Calculated properties

the gas-phase dissociation PdF3 → PdF2 + F by B2GP-PLYP-D3(BJ)//ωB97X-D3(BJ) (remark: not checked against measurements; a ground state's spin is unsure) => ΔE<sub>diss</sub>(0 K) 1.85 eV
aqueous conversion of [Ti(C6H5O2)(OH)(H2O)4]²⁺ (octahedral, singlet, ligand bound by 1 phenolic O, protonated at phenolic O) to [TiO(C6H6O2)(H2O)4]²⁺ (octahedral, singlet, ligand bound by 1 phenolic OH, protonated at coordinated phenolic O and phenolic O), balanced by liquid water; ligand, in any protonation state: catecholate by ωB97M-V/SMD//B3LYP-D4 with 12 explicit outer waters and a learned potential's vibrations (remark: not checked against measurements; unsure by about 10 kJ/mol) => standard Gibbs energy change (ΔG°, 25 °C) 25.0 kJ mol⁻¹
the gas-phase dissociative electron attachment e⁻ + Si(CF3)4 → Si(CF3)3 + CF3⁻ by B2GP-PLYP-D3(BJ)//ωB97X-D3(BJ) (remark: not checked against measurements) => thermodynamic energy threshold E<sub>thr</sub> at 0 K 1.80 eV
NiSi (Pnma), interstitial nitrogen diffusion by r2SCAN (remark: not checked against measurements; one hop wasn't confirmed by a DFT saddle, so a barrier may be higher; reaching this path from the most stable site may cost more) => classical migration barrier in the [100] direction (no zero-point correction) 0.91 eV, ZPE-corrected diffusion barrier along [100] 0.88 eV
the aqueous cleavage of the Si-Si bond of SiH2(SiH3)-SiH3 (a cluster model of silicon) by two HF, 3 further explicit waters, etchant at 1 mol/L, its parts already together, direct path with no adduct by ωB97M-V/SMD//B3LYP-D4 (remark: this method missed its lab check) => gas-phase electronic contribution to the activation free energy at 25 °C 105.8 kJ mol⁻¹, continuum solvation contribution to the Gibbs energy of activation at 25 °C -32.5 kJ mol⁻¹, ΔZPE‡ at 25 °C -2.0 kJ mol⁻¹, thermal enthalpy contribution to the Gibbs free energy of activation at 25 °C 1.5 kJ mol⁻¹, −TΔS‡ at 25 °C 48.9 kJ mol⁻¹
HfZrO4 (Pc), Si on Hf's site, polar orthorhombic phase, Hf and Zr in alternate (001) planes, charge -1, spin 1/2, about C1 symmetry, nucleus: O with 1 Si at 1.67 Å, 1 Hf at 2.17 Å and 1 Zr at 2.24 Å, 1.67 Å from the atom with the most spin by PBEsol on HSE06 geometries => ¹⁷O isotropic hyperfine coupling constant -63.4 MHz, ¹⁷O anisotropic HFCC A<sub>aniso</sub> (A∥ = A<sub>iso</sub> + 2A_aniso) -9.79 MHz, Voronoi spin population of the atom 0.064 electrons
CN_ad → C<sub>ad</sub> + N_ad on the (111) surface of Rh by harmonic transition-state theory on RPBE//rev-vdW-DF2 => log10 of the forward rate constant in s⁻¹ at 200 °C -3.2, log10 of the forward rate constant in s⁻¹ at 300 °C -0.5, log10 of the forward rate constant in s⁻¹ at 400 °C 1.4, base-10 logarithm of the per-site reverse rate constant in s⁻¹ at 300 °C and unit coverages -2.2
supported Mo_2 cluster on surface-fluorinated α-Al<sub>2</sub>O<sub>3</sub>(0001) carrying 15.3 bridge-bonded F atoms/nm², lowest form found, unreacted with the surface by HSE06+D3(BJ)//r2SCAN+rVV10 (remark: the same calculation in r2SCAN+rVV10 missed its lab check) => energy gain per atom on clustering of isolated adatoms (positive if clustering is favourable) 1.14 eV, energy cost of splitting off one atom as an isolated adatom 2.29 eV, average energy per atom needed to remove all atoms of the cluster from the surface to vacuum as free atoms 1.46 eV
SiH3N(CH3)2 adsorbed on Si-terminated NbSi2(10-12) by rev-vdW-DF2 (remark: some starts fell apart, so it may be short-lived) => maximum Si–H bond distance in the adsorbate 1.70 Å
zinc-doped ZrO<sub>2</sub> in the polar Pca2_1 phase, Zn on 3.12% of cation sites with compensating V_O on 1.56% of O sites, stress-free, one quasi-random Zr31ZnO63 cell by r2SCAN+rVV10 => mean Bader charge on Zn atoms 1.37 e, mean Bader charge on Zr atoms 2.69 e, mean Bader charge on O atoms -1.34 e
monoclinic O<sub>2</sub>Zr, Pt<sub>Zr</sub> by r2SCAN with HSE06 band edges (remark: spin-orbit coupling matters here, and is left out; less sure for a partly filled d or f shell; the host's gap may be too narrow) => trap level E<sub>t</sub> − E<sub>v</sub> (+/0) 1.04 eV, trap depth E<sub>c</sub> − E<sub>t</sub> (+/0) 4.17 eV, trap level E<sub>t</sub> − E<sub>v</sub> (0/2-) 2.94 eV, trap depth E<sub>c</sub> − E<sub>t</sub> (0/2-) 2.27 eV
Sn substitutional at the In site of freestanding single-layer InSe by HSE06 => equilibrium charge state at midgap 1 e, q<sub>max</sub> (stable charge states) 1 e, most negative stable charge state -1 e